Computed values

Within r2SCAN+rVV10, Rb3LaPu2S6 in C2/m, No. 12 is found to have an average net Bader charge per Rb atom of 0.80 e, an average net Bader charge per La atom of 1.91 e, an average net Bader charge per Pu atom of 1.84 e and an average net Bader charge per S atom of -1.33 e. Within DFT (r2SCAN), Sc4PdAg3 in P4/mmm, No. 123 is found to have an elastic stiffness constant C11 of 130 GPa, an elastic stiffness constant C12 of 77.8 GPa, an elastic stiffness constant C13 of 80.1 GPa, an elastic stiffness constant C33 of 124 GPa, an elastic stiffness constant C44 of 43.6 GPa and an elastic stiffness constant C66 of 41.5 GPa.